DFT results

1. BaAlSiH in P3m1: derived from G0W0 from r2SCAN (with r2SCAN's spin-orbit coupling added) computed absolute deviation of the G0W0 bandgap with spin-orbit coupling from 1.7 eV 0.38 eV
2. ordered CdSn₀.₅Si₀.₅P₂ in I-4: derived from G0W0 from r2SCAN (with r2SCAN's spin-orbit coupling added) computed absolute deviation of the G0W0 bandgap with spin-orbit coupling from 1.7 eV 0.33 eV
3. thallium hexachloroplatinate in Fm-3m: derived from G0W0 from r2SCAN (with r2SCAN's spin-orbit coupling added) computed absolute deviation of the G0W0 bandgap with spin-orbit coupling from 1.7 eV 1.79 eV
4. BaHgSe₂ in Cmc2₁: derived from G0W0 from r2SCAN (with r2SCAN's spin-orbit coupling added) computed absolute deviation of the G0W0 bandgap with spin-orbit coupling from 1.7 eV 0.08 eV
5. RbGeSiH in Pmn2₁: derived from G0W0 from r2SCAN (with r2SCAN's spin-orbit coupling added) computed absolute deviation of the G0W0 bandgap with spin-orbit coupling from 1.7 eV 0.23 eV